Calculated properties

Q: What does HSE06 (partly with r2SCAN force constants) + T-matrix and Boltzmann transport give for Be(B) in cubic BP (charge -1, no free-carrier scattering, 1e20 defects/cm³) (remark: the same calculation in r2SCAN missed its lab check on dopants that give free carriers)?
A: The average inverse relaxation time for phonon-defect scattering at 1.5 THz (force-constant change ΔK only) is 0.014 ns⁻¹, the average inverse relaxation time for phonon-defect scattering at 2 THz (force-constant change ΔK only) is 0.046 ns⁻¹, the average inverse relaxation time for phonon-defect scattering at 3 THz (force-constant change ΔK only) is 0.24 ns⁻¹, the average inverse relaxation time for phonon-defect scattering at 4 THz (force-constant change ΔK only) is 0.86 ns⁻¹, the average inverse relaxation time for phonon-defect scattering at 6 THz (force-constant change ΔK only) is 8.4 ns⁻¹ and the average inverse relaxation time for phonon-defect scattering at 8 THz (force-constant change ΔK only) is 51 ns⁻¹.

Q: What does PBEsol on HSE06 geometries give for the (Si(N) + Oᵢ) complex in β-Si₃N₄ (P6₃/m, hexagonal) (charge 0, spin 1/2, on the N site with 3 Si at a mean 1.74 Å, about C1 symmetry, nucleus: Si with 1 N at 2.07 Å and 1 Si at 2.27 Å, part of the defect and with the most spin) (remark: this charge is never the stable one)?
A: The site spin magnetisation (Voronoi-cell integration) is 0.594 electrons.

Task: estimate the r2SCAN with semicore states result for an O atom (bonded to 1 In, 2 Ga and 1 Zn at 1.93 to 2.22 Å) in amorphous In-Ga-Zn oxide (In:Ga:Zn = 4:2:3) (defect-free, quenched sample 1) (remark: such values missed their lab check; a learned potential made the glass).
Answer: C_Q(¹⁷O) -2.30 MHz

Q: What does r2SCAN ΔSCF on r2SCAN+rVV10 geometries give for a C atom (bonded to 3 H and Hf) of intact adsorbed Hf(MeCp)2Me(OMe) on dried amorphous SiO2, with strained, exposed Si and 1.4 free OH per nm² (coverage 0.69 per nm²) (remark: its lab check passed, but had no case like this; one small patch, and a learned potential made the glass; the surface is metastable, as it has a lower form)?
A: The C 1s XPS peak position on a binding-energy scale zeroed at the adsorbate-free surface's vacuum level and calibrated with one measured line is 288.16 eV.

Q: What does PBE0-D3(BJ) give for the gas-phase reaction CuCp(C2H4) → CuCp + C2H4 (remark: this method missed its lab check)?
A: The BDE at 298 K is 180.0 kJ/mol and the entropy of reaction, ΔS_rxn (T = 298 K, P = 1 bar) is 134 J/(mol K).

Task: estimate the PBEsol + Landauer transport result for the Σ31 (651)[-111] symmetric tilt grain boundary in bcc Mo (remark: the same calculation in r2SCAN missed its lab check).
Answer: specific resistance 0.605 fΩ m², average reflection probability R 42.4 % and G/A (Landauer) 0.7006 ×10¹⁵ S/m²

Q: What does HSE06 on r2SCAN geometries give for a Ga atom (bonded to 4 O at 1.81 to 1.88 Å) in amorphous phase of InGaZnO₄ (3 K/ps quench) (defect-free, quenched sample 2) (remark: such values missed their lab check; a learned potential made the glass)?
A: The ⁷¹Ga quadrupolar coupling constant C_Q is 19.3 MHz.

Q: What does transition-state theory on r2SCAN+rVV10 give for (dimethylamino)trimethylsilane adsorbed on clean NiSi(010) (Pnma setting, b the shortest axis) (1.13 nm² cell, gas at 10 Pa) (remark: not checked against measurements; the slab has a lower form)?
A: The log10 θ_eq of the intact molecule at 250 °C, neglecting reactions is -0.9.

Q: What does r2SCAN+rVV10 give for a surface O atom (bonded to H and 2 Al; donating an H bond to O; 2.5 Å below the adsorbate-free surface's top heavy atom) beside intact adsorbed AlMe3 on amorphous Al₂O₃ with 7.2 OH groups/nm² (coverage 0.90 per nm²) (remark: one small patch, and a learned potential made the glass; the surface is metastable, as it has a lower form; at best metastable, as a reacted form is lower; a bond of the surface opens)?
A: The r(O-H) is 1.01 Å, the shortest O–Al bond is 1.79 Å, the O-Al bond length (max) is 1.80 Å and the H···O distance of the donated hydrogen bond is 1.63 Å.

Task: estimate the transition-state theory on HSE06-D3(BJ)//r2SCAN+rVV10 result for the reaction BuNH2 → C4H10N* + H* (by N-H scission; BuNH2 = butylamine) on amorphous HfO2 with 6.7 OH per nm² (1.19 nm² cell, gas at 10 Pa) (remark: r2SCAN+rVV10 missed its lab check on sticking probabilities; a lower path may exist; one patch of a glass that a learned potential made; with estimated vibrations).
Answer: log10 k_fwd (k_fwd in s⁻¹, adsorbed reactant) at 250 °C 1.3

Q: What does r2SCAN on HSE06 geometries give for the (Au(Si) + N(Si)) complex in diamond cubic Si (charge -1, spin 1/2, about Cs symmetry, nucleus: Si with 4 Si at 2.36 to 2.37 Å, 5.9 Å from the atom with the most spin, mean of 2 alike)?
A: The site spin magnetisation (Voronoi-cell integration) is 0.035 electrons.

Q: What does harmonic transition-state theory on RPBE//rev-vdW-DF2 give for breakdown of Al(C₂H₅)₂ already adsorbed on Al/Ni-terminated NiAl(110) into Al(C₂H₅)* and C₂H₅* (remark: the saddle has no imaginary mode on a rigid slab)?
A: The log10 of the forward rate coefficient in s⁻¹ at 200 °C is 5.0, the log10 of the forward rate coefficient in s⁻¹ at 300 °C is 6.1, the log10 of the forward rate coefficient in s⁻¹ at 400 °C is 6.9 and the log10 of the reverse rate coefficient in s⁻¹ per surface site at 300 °C, for unit coverages of the reacting species is 8.7.